Simulation summary

Compound & Method & E$_{c}$(Al$_{0.5}$Ga$_{0.5}$As$_{0.75}$P$_{0.25}$) - E$_{c}$(In$_{0.25}$Al$_{0.1875}$Ga$_{0.5625}$As) [eV] & E$_{v}$(In$_{0.25}$Al$_{0.1875}$Ga$_{0.5625}$As) - E$_{v}$(Al$_{0.5}$Ga$_{0.5}$As$_{0.75}$P$_{0.25}$) [eV] & Calculated E$_{g}$(In$_{0.25}$Al$_{0.1875}$Ga$_{0.5625}$As) [eV] & Calculated E$_{g}$(Al$_{0.5}$Ga$_{0.5}$As$_{0.75}$P$_{0.25}$) [eV] \\
\hline
interface of In$_{0.25}$Al$_{0.1875}$Ga$_{0.5625}$As with Al$_{0.5}$Ga$_{0.5}$As$_{0.75}$P$_{0.25}$ on a (001) GaAs substrate & HSE06 + SOC & 0.270 & 0.365 & 1.26 & 1.90 \\